First-principles data

formula  symmetry  system  functional  remark  result
gaseous InH3(NHMe2)  -  name: (dimethylamine)trihydridoindium  ωB97M-V//ωB97X-D3(BJ)  -  H 1s contribution to the orbital from which the electron is removed in vertical ionisation 67 %; In 5p contribution to the orbital from which the electron is removed in vertical ionisation 28 %; hole-orbital RMS radius (vertical ionisation) 1.8 Å
gas-phase reaction SbH2(OiPr) → SbH3 + Me2CO  -  -  PBE0-D3(BJ)  not checked against measurements  one-step enthalpy of the transition state relative to the reactants at 298 K 204.7 kJ/mol; single-step entropy of the transition state relative to the reactants at 298 K and 1 bar -6 J/(mol K)
Ga2O3 (amorphous)  -  O atom (bonded to 3 Ga; 3.18 Å from the defect) at an O vacancy (charge 0; the missing O was bonded to 3 Ga; nearest metals Ga at 1.5 Å, Ga at 1.6 Å, Ga at 2.2 Å, Ga at 3.4 Å and Ga at 3.5 Å)  r2SCAN  not checked against measurements; a learned potential made the glass; with the core hole its sign may differ  initial-state chemical shift of the O 1s binding energy from its mean in the defect-free film -0.13 eV; O 1s binding energy shift without final-state effects, relative to the same atom in the absence of the defect -0.26 eV
Mg interstitial in a-Al2SiO5  -  EF = (E_VBM + E_CBM)/2  PBEsol on r2SCAN geometries  not checked against measurements; a learned potential made the glass  stable charge state q 2 e
hydroxyl-terminated monoclinic-phase HfO2(001) carrying 7.6 bridging OH groups per nm²  -  etch step *Hf + *OH + HBr(g) → *Hf-Br + H2O(g) (HBr turning OH into H2O), 1.06 nm² surface cell  r2SCAN+rVV10  -  length of the Hf–Br bond formed in the reaction, in the product geometry 2.69 Å
gas-phase dissociation InMe2(OH) → InMe2 + OH  -  -  B2GP-PLYP-D3(BJ)//ωB97X-D3(BJ)  not checked against measurements  0 K bond dissociation energy 3.97 eV
HfO2 (polar orthorhombic Pca2₁) doped with Ca on 3.12% of the cation sublattice and charge-balanced by vacancies on 1.56% of O sites  -  polar-phase (001) in-plane lattice, ε∥ = -1%, this phase in its lowest-energy epitaxial orientation, single quasirandom Hf31CaO63 supercell  r2SCAN+rVV10  -  average AIM (Bader) charge of Ca 1.57 e; average AIM (Bader) charge of Hf 2.73 e; average AIM (Bader) charge of O -1.37 e
a-InGaZnO4 cooled at a rate of 270 × 10¹² K/s  -  Zn atom (bonded to 5 O; 3.54 Å from the defect) at an O vacancy (charge 0; the missing O was bonded to 2 In, 1 Ga and 1 Zn; nearest metals Ga at 1.5 Å, Zn at 2.2 Å, In at 2.3 Å, In at 2.8 Å and Ga at 3.3 Å)  r2SCAN  not checked against measurements; a learned potential made the glass; with the core hole its sign may differ  initial-state chemical shift of the Zn 1s binding energy from its mean in the defect-free film 0.05 eV; Zn 1s binding energy shift without final-state effects, relative to the same atom in the absence of the defect 0.14 eV
amorphous Si2N2O surface terminated with 1.7 NH2, 3.4 OH and 3.4 NH groups per nm²  -  reaction N-H* + Si2H6 → N-SiH3* + SiH4, 1.18 nm² supercell  HSE06-D3(BJ)//r2SCAN+rVV10  r2SCAN+rVV10 missed its lab check on barriers; its edge-sharing tetrahedra may be unusually reactive; one patch of a glass that a learned potential made; the slab has a lower form  activation energy from the adsorbed state 1.73 eV; transition-state energy relative to the separated reactants 1.14 eV
gas-phase reaction ZnMe → Zn + Me  -  -  a collision-limit estimate on ωB97M-V//PBE0-D3(BJ)  not checked against measurements  upper-limit estimate of log10(k∞ / s⁻¹) at T = 200 °C 7.8; upper-limit estimate of log10(k∞ / s⁻¹) at T = 300 °C 9.1; upper-limit estimate of log10(k∞ / s⁻¹) at T = 400 °C 10.0
TiSi2  Fddd  interstitial P, another low site, P takes a site of Si and pushes that atom out, P next to 3 Si and 4 Ti, host Si displaced off the lattice sites, 0.44 Å from the nearest ideal Si site  r2SCAN  -  QTAIM atomic charge q(P) -1.53 e; phosphorus atomic volume V from Bader partitioning 17.4 Å3
gaseous RuHCl2⁺  -  triplet, cation of: dichlorohydridoruthenium  B2GP-PLYP-D3(BJ)//ωB97X-D3(BJ)  -  quintet-state electronic energy with respect to the triplet state 0.31 eV
bare Ag(111)  -  ordered monolayer of the thiol C12H10S (R-SH → RS* + ½ H2, R = biphenyl-4-yl), 3.47 molecules per nm², 1 per cell  rev-vdW-DF2  not checked against measurements  substrate workfunction (WF) before SAM deposition 4.76 eV
bare Ru(0001)  -  reaction C2H3O2* → CH3* + CO2 at a full inhibitor layer of acetic acid (bound by AcOH → C2H3O2* + ½ H2; 7.6 per nm²), 1.57 nm² cell  transition-state theory on rev-vdW-DF2//r2SCAN+rVV10  r2SCAN+rVV10 missed its lab check on layers' densities and losses; other bonds change too; with estimated vibrations  Arrhenius Ea of the forward reaction at 250 °C 2.99 eV; common logarithm of the forward-reaction rate coefficient in s⁻¹ at 250 °C -15.8; log10 of the backward rate constant (s⁻¹) at 250 °C 11.9
SiHCl2* -> SiHCl* + Cl* on δ-Ni2Si(100) with Ni termination, in the b < a < c setting  -  -  RPBE//rev-vdW-DF2  not checked against measurements  reaction energy relative to isolated adsorbed species, without coadsorbate interactions -0.05 eV
N_O in amorphous In-Ga-Zn-O (In:Ga:Zn = 3:2:1)  -  averaged across sites  HSE06  a learned potential made the glass; not checked against measurements, and a related check on crystals missed  O vacancy filling energy relative to ½N2 (q = 0 empty, q = -1 filled, EF at the CBM, negative if exothermic) 0.21 eV; O vacancy filling energy relative to ½N2 (q = +2 empty, q = -1 filled, EF at the CBM, negative if exothermic) 0.34 eV
HfSiO4  I41/amd  vacancy of O next to a vacancy of O, charge +1, spin 1/2, about C2v symmetry, nucleus: O with 1 Si at 1.63 Å and 2 Hf at 2.03 to 2.28 Å, 5.48 Å from the atom with the most spin, mean of 2 alike  DD-PBE0 on HSE06 geometries  -  a_iso(¹⁷O) -6.26 MHz; ¹⁷O dipolar hyperfine coupling T (A∥ = a_iso + 2T) -0.49 MHz; ¹⁷O NQCC -3.11 MHz; net unpaired spin inside the atomic Voronoi polyhedron 0.003 electrons
first transition state in the aqueous cleavage of the Si-Si bond of Si(OH)3-SiH2OH (a cluster model of silicon) by OH⁻  -  3 further explicit waters, etchant at 1 mol/L, associative path; at this point: Si-O forms  ωB97M-V/SMD//B3LYP-D4  -  Wiberg bond order between the central Si and the leaving Si 0.86; IAO charge on the central Si atom 1.47 e; IAO-derived partial atomic charge on the Si being displaced 0.77 e; Si-O WBO (bond being formed) 0.20
Hf0.5Zr0.5O2 (polar orthorhombic Pca2₁) doped with Sc on 6.25% of the cation sublattice and charge-balanced by vacancies on 1.56% of O sites  -  film orientation (001), -2% biaxial strain, Hf15Zr15Sc2O63 simulation cell, one quasi-random structure  r2SCAN+rVV10  -  average AIM (Bader) charge of Sc 2.11 e; average AIM (Bader) charge of Hf 2.72 e; average AIM (Bader) charge of Zr 2.68 e; average AIM (Bader) charge of O -1.35 e
gas-phase dissociation Mo(SiH3)F5⁺ (rearranged) → MoF5⁺ + SiH3  -  -  ωB97M-V//ωB97X-D3(BJ)  not checked against measurements  energy change on dissociation at 0 K 4.53 eV
gaseous GeOI2  -  name: diiodooxogermanium  ωB97M-V//ωB97X-D3(BJ)  -  iodine 5p content of the orbital containing the added electron in the relaxed negative ion 38 %; germanium 4s content of the orbital containing the added electron in the relaxed negative ion 22 %; oxygen 2p content of the orbital containing the added electron in the relaxed negative ion 20 %; germanium 4p content of the orbital containing the added electron in the relaxed negative ion 16 %; fraction of the relaxed anion's excess-electron orbital outside the occupied free-atom shells 4 %; root-mean-square radius of the excess electron's orbital at the optimized anion geometry 2.4 Å
the reaction Ir(EtCp)(chd)* + O* → Ir(cyclo[C(CHCH3)CHCHCHCH])(chd)* + OH* on Ir(211)  -  chd: 1,3-cyclohexadiene  harmonic transition-state theory on r2SCAN+rVV10//rev-vdW-DF2  the same calculation in rev-vdW-DF2 missed its lab check on barriers  common logarithm of the rate constant of the forward reaction in s⁻¹ per site, at 200 °C and unit coverages -7.5; common logarithm of the rate constant of the forward reaction in s⁻¹ per site, at 300 °C and unit coverages -4.0; common logarithm of the rate constant of the forward reaction in s⁻¹ per site, at 400 °C and unit coverages -1.4; lg(k_rev/s⁻¹) at 300 °C, site-normalised, unit coverages -12.7
diamond cubic elemental silicon  No. 227  substitutional Cd impurity, charge -1, spin 1/2, about Cs symmetry, nucleus: Si with 4 Si at 2.34 to 2.36 Å, 6.12 Å from the atom with the most spin  DD-PBE0 on HSE06 geometries  sensitive to the k-mesh; the isotropic part lacks core polarization  isotropic ²⁹Si hyperfine parameter A_iso -7.04 MHz; anisotropic HF interaction constant b for ²⁹Si (defined by A∥ = a + 2b) -2.88 MHz
GaN in the flat-layer P6_3/mmc-type hexagonal structure (planarity imposed), 8.33% of cation sites occupied by Y  -  εxx = εyy = -2% referred to the wurtzite phase's (0001) plane, one SQS realization, Ga44Y4N48  LDA  not checked against measurements  cell length a 3.142 Å; lattice constant c 5.544 Å